Within hybrid DFT (HSE06), a neutral antimony-site vacancy (VSb) in strontium calcium antimonide Sr3Ca2Sb3 in P6_3/mcm (32-atom supercell, referenced to the pure elements) (remark: doubtful: it includes the strain energy of another functional's geometry) is found to have a defect formation energy of 3.43 eV.
Within r2SCAN+rVV10, cubic LiI (110) (film thickness 4.2 Å) is found to have a VBM depth below vacuum of 6.28 eV. In experiments on LiI (Fm-3m), the ionisation energy is 7.3 eV (photoemission threshold).
Within WC, a (100) slab of lanthanum rhodium silicide LaRh2Si2 in I4/mmm (film thickness 6.1 Å) is found to have a work function of 4.06 eV.
A slab cut parallel to the (001) plane of Ag4Cu intermetallic (roughly 9 Å in thickness, a {111} face of the cubic parent, outermost silver substituted with gold) was studied in hybrid DFT (HSE06), where its work function equals 4.92 eV.
Within DFT (r2SCAN), a neutral lanthanum interstitial (La_{i}) in La6GeBi2Te3 in C2/m (36-atom simulation cell) is found to have a max. displacement of host atoms of 0.432 Å.
Within LAK, a silicon-on-gallium substitution (SiGa) in chromium gallium arsenide Cr6GaAs in Pm-3 (1-in-4 replacement) is found to have a DOS near EF (about ±0.4 eV) of 0.706 states/eV per atom.
Within SG4, a (010) slab of TiW2AgAl5 intermetallic in Fmm2 (film thickness 13.5 Å) (remark: doubtful: it includes the strain energy of another functional's geometry) is found to have a γ_surf of 1.95 J/m^2.
In4Ga2PAs5 in C2 was studied in DFT (r2SCAN), where its cell parameter a equals 5.911 Å, its unit-cell parameter b equals 17.88 Å and its c equals 5.912 Å.
Within DFT (LDA), Nb6Si3S3Te2Se in P31m is found to have a DOS near EF (about ±0.4 eV) of 0.419 states/eV per atom.
the indium gallium telluride In2GaTe3 in C2/m was studied in SCAN (remark: doubtful: it includes the strain energy of another functional's geometry), where its formation enthalpy equals -0.26 eV/atom.
Ru5Ni3 in P3m1 was studied in SevenNet-l3i5 (machine-learned potential), where its V/N equals 13.2 A^3/atom.
the gallium aluminum phosphide GaAl2P3 in Cc was studied in WC, where its directional harmonic mean hole mass ⟨1/mh*⟩⁻¹ equals 0.299 m_e.